Simulation summary

DD-r2SCAN run on β-Si3N4 (P63/m), Hf on Si's site next to a vacancy of N, in its lowest form at each charge (remark: not checked against measurements) finished: minimum principal component of the elastic dipole tensor, charge state -1, Fermi level at the valence band maximum (positive for expansion) = 10.6 eV, elastic dipole tensor, middle principal component, q = -1, EF at VBM, positive if the defect expands the lattice = 13.9 eV, P1 in the -1 charge state for EF = Ev (elastic dipole principal values ordered P1 ≥ P2 ≥ P3, positive for dilatation of the crystal) = 19.1 eV
DD-r2SCAN run on AlN, Sc-S pair (Sc_Al–S_N), lowest-energy structure taken separately for each charge (remark: not checked against measurements) finished: minimum principal component of the elastic dipole tensor, charge state +1, Fermi level at the valence band maximum (positive for expansion) = 24.7 eV, elastic dipole tensor, middle principal component, q = +1, EF at VBM, positive if the defect expands the lattice = 26.4 eV, P1 in the +1 charge state for EF = Ev (elastic dipole principal values ordered P1 ≥ P2 ≥ P3, positive for dilatation of the crystal) = 26.4 eV